Computed values

We ran HSE06 ΔSCF on r²SCAN+rVV10 geometries on a surface Cl atom (bonded to Al of the adsorbate; 2.6 Å above the adsorbate-free surface's top heavy atom) beside reacted AlMe3 (split into C2H6AlCl (with Cl from the slab, with no bond to the surface) and CH3 (on Si)) on chlorine-passivated Si(100)-2×1 surface with a single Cl on every dimer atom (surface coverage 0.85 nm⁻²) (remark: its lab check passed, but had no case like this; other products may be lower) and found that its Cl 2p3/2 core ionization energy (relative to the vacuum level of the surface with no adsorbate, calibrated using one experimental peak) is 204.21 eV.
We ran r2SCAN meta-GGA on vacancy-mediated Mo diffusion in TaN in P-6m2 (Ta-substitutional, in a pair with V_Ta, rich limits at Δμi = 0 or zero vacancy formation energy, whichever is reached first, without other compounds) (remark: this method missed its lab check; diffusion in real samples may be far faster) and found that its activation energy of diffusion with equilibrium vacancies, Ta-rich is 7.12 eV and its activation energy of diffusion with equilibrium vacancies, N-rich is 4.46 eV.
We ran CCSD(T)//PBE0-D3(BJ) on the gas-phase reaction SiH3(OEt) → SiH3(OH) + C2H4 (remark: not checked against measurements) and found that its ΔrH(298 K) is 52.7 kJ mol⁻¹.
We ran scalar-relativistic r²SCAN on a neutral N atom interacting with a neutral Rh atom in vacuum (unrestricted formalism, lowest electronic state obtained) and found that its ⟨S²⟩ at 0.15 Å is 2.02, its ⟨S²⟩ at 0.2 Å is 2.00, its ⟨S²⟩ at 0.25 Å is 2.00, its ⟨S²⟩ at 0.3 Å is 2.00, its ⟨S²⟩ at 0.35 Å is 2.01 and its ⟨S²⟩ at 0.4 Å is 2.04.
When an N atom (bonded to H, N and C; donating an H bond to O) of intact adsorbed benzotriazole on Ir(111), with a quarter layer of O in fcc hollows (2×2) (coverage 0.98 per nm²) is calculated with PBEsol ΔSCF on r²SCAN+rVV10 geometries (remark: its lab check passed, but had no case like this), the binding energy of the N 1s photoemission line (zero at the Fermi level, calibrated using one measured line) is 400.47 eV.
We ran r2SCAN meta-GGA on Mg-doped polar orthorhombic Hf₀.₅Zr₀.₅O₂ (Pca2₁) with Mg on 3.12% of cation sites and charge-compensating vacancies on 1.56% of O sites (polar-phase (111) in-plane lattice, ε∥ = -3%, this phase in its lowest-energy epitaxial orientation, single quasirandom Zr₁₆Hf₁₅MgO₆₃ supercell) (remark: not checked against measurements) and found that its energy difference from the polar Pca2_1 film, E − E_film(Pca2_1) is 0.0 meV per formula unit.
We ran r²SCAN+rVV10 on a Hf atom (bonded to 4 Cl, and to N of the surface) of intact adsorbed HfCl4 on β-Si₃N₄(0001) (6.0 NH₂/nm², 6.0 NH/nm²) (surface coverage 0.67 nm⁻²) and found that its distance from Hf to its nearest bonded Cl neighbour is 2.34 Å, its Hf-Cl bond length (max) is 2.36 Å, its Hf(adsorbate)-N(surface) bond distance is 2.34 Å and its vertical distance above the highest heavy atom of the adsorbate-free surface is 2.3 Å.
We ran RPBE//rev-vdW-DF2 on NH₃* → NH₂* + H* on Ru(0001) precovered with 11.8 O/nm² (surface cell area 1.02 nm²) (remark: any barrier to entering the layer is left out) and found that its TS energy vs. gas-phase reactant is 0.96 eV.